Simulation summary

With r²SCAN, we obtain for mu-Nb6Fe7 in R-3m a volume of 14.5 Å³/atom.
With r2SCAN0, we obtain for Ba1 Hf1 O8 P2 in C2/m an energy of formation of -3.18 eV/atom.
With G0W0 from r2SCAN, before the exciton, we obtain for Na1 Sb1 Sn1 Te3 in P3m1 a theoretical band gap by G0W0, before the exciton of 0.85 eV.
Calculations on AlB2-type MnB₂ (10-11) with r²SCAN yield a work function of 4.80 eV. In the lab, MnB2 (P6/mmm) shows a work function of 4.14 eV (thermionic emission).